Calculated properties

In3GaP3Sb (Pmm2); PBE+D3(BJ) (remark: doubtful: it includes the strain energy of another functional's geometry); heat of formation: -0.14 eV per atom
LiCaP (P-62m); PBEsol; heat of formation: -1.07 eV per atom
SnPb3Se2Te2 (Pm); SevenNet-0 (machine-learned potential) (remark: doubtful: it includes the strain energy of another functional's geometry); heat of formation: -0.46 eV per atom
PbSnPCl (R3m); PBE (remark: doubtful: it includes the strain energy of another functional's geometry); heat of formation: -0.39 eV per atom
BaCaTi2O6 (I-42m); PBE (remark: doubtful: it includes the strain energy of another functional's geometry); heat of formation: -3.04 eV per atom
HfZrV2Si4 (Pmm2); PBE (remark: doubtful: it includes the strain energy of another functional's geometry); heat of formation: -0.43 eV per atom
K3Na3Bi2 (P-6m2); r2SCAN+D3(BJ); heat of formation: -0.48 eV per atom
K3Cl2Br (P-6m2), ordering with P-6m2 symmetry, 25% of pairs unlike; LDA (remark: doubtful: it includes the strain energy of another functional's geometry); heat of formation: -2.17 eV per atom
hafnium zirconate (HfZrO4) (P-4m2); r2SCAN; heat of formation: -3.74 eV per atom
CoPtAgAl (P4mm); PBE; heat of formation: -0.16 eV per atom
Zn2SeTe (P3m1); PET-OMat-S (machine-learned potential); heat of formation: -0.57 eV per atom
BaSrP4O12 (P2/m); PBEsol; heat of formation: -2.39 eV per atom
Be3Fe20C6 (Fm-3m); PBE; heat of formation: 0.03 eV per atom
lead zirconate titanate 50/50 (Pb2ZrTiO6) (R3m); PBE (remark: doubtful: it includes the strain energy of another functional's geometry); heat of formation: -2.37 eV per atom
Pb2AlNbO6 (Amm2); PBE (remark: doubtful: it includes the strain energy of another functional's geometry); heat of formation: -2.10 eV per atom
sodium trifluoromanganate (NaMnF3) (Pm-3m); TPSS (remark: doubtful: it includes the strain energy of another functional's geometry); heat of formation: -2.44 eV per atom
europium dihydride (EuH2) (Fm-3m); r2SCAN (remark: doubtful: it includes the strain energy of another functional's geometry); heat of formation: -0.67 eV per atom
AgPb4Se4S4 (R3m); RPBE; heat of formation: -0.07 eV per atom
Sn5GeC4 (Imm2); PBE; heat of formation: 0.83 eV per atom
Pt2Ru2GeSi3 (Pm); PW91 (remark: doubtful: it includes the strain energy of another functional's geometry); heat of formation: -0.56 eV per atom
CsKCa2P2 (Pmmm); LDA; heat of formation: -0.61 eV per atom
MnFe3Pt2Co2 (Pmmm); PET-OMat-S (machine-learned potential); heat of formation: -0.09 eV per atom
LiPdAl2 (Fm-3m); PBE; heat of formation: -0.63 eV per atom
yttrium orthoniobate (YNbO4) (P-4m2); PBE (remark: doubtful: it includes the strain energy of another functional's geometry); heat of formation: -2.99 eV per atom